Simulation summary

## clean GaAs(001)-c(4×4)β surface, reaction PH2C(CH3)3(g) → PHC(CH3)3* + H* (dissociative adsorption) at the two atoms of one dimer (bare As and bare As), dimer located midway along its block, lateral cell area 1.28 nm²
RPBE//r2SCAN+rVV10 results
remark: r2SCAN+rVV10 missed its lab check on barriers
energy barrier measured from the adsorbed state: 1.83 eV
ΔE_TS with reactants at infinite separation as reference: 2.07 eV
overall energy barrier (largest rise from any state to a later one): 2.07 eV

## amorphous In-Ga-Zn-O (In:Ga:Zn = 4:2:3), O atom (bonded to 2 In and 1 Ga at 1.86 to 2.18 Å), melt-quench model no. 5, without defects
r2SCAN with semicore states results
remark: such values missed their lab check; a learned potential made the glass; the sign means little, as η is near 1
C_Q(¹⁷O): 2.30 MHz

## amorphous SiO2 with 4.1 OH/nm², reaction O-H* + Hf(MeCp)2Me2 → O-Hf(MeCp)2Me* + CH4 (Hf(MeCp)2Me2 = dimethylbis(methylcyclopentadienyl)hafnium), surface cell area 1.45 nm², p = 10 Pa
transition-state theory on r2SCAN+rVV10 results
remark: this method missed its lab check on sticking probabilities; one patch of a glass that a learned potential made; the slab has a lower form
Arrhenius activation energy E_a with the adsorbed state as initial state, T = 250 °C: 0.46 eV
log10 of the prefactor of the reaction from the adsorbed state in s⁻¹ at 250 °C: 11.1
log10 of the rate constant from the adsorbed state in s⁻¹ at 250 °C: 6.7
log10 k_r (reverse reaction, k_r in s⁻¹) at 250 °C: -10.4
lg of the reactive collision probability at the surface at 250 °C: -1.7

## diamond cubic elemental silicon, divacancy (v_Si–v_Si), minimum-energy configuration at every charge state
HSE06 results
remark: the spin is unsure
Fermi level above E_V at which the stable charge state changes between +1 and 0, for a hydrostatic volume change of -1.5%: 0.134 eV
Fermi level above E_V at which the stable charge state changes between +1 and 0, for a hydrostatic volume change of +1.5%: 0.208 eV
E_v-referenced +1/0 charge-state transition energy at +2% biaxial strain in the (001) plane, most favourable orientation: 0.037 eV
defect level E(+1/0) − E_v in the most stable orientation, uniaxially stressed along [110] to -1% strain: 0.052 eV
defect level E(+1/0) − E_v in the most stable orientation, uniaxially stressed along [110] to +1% strain: 0.142 eV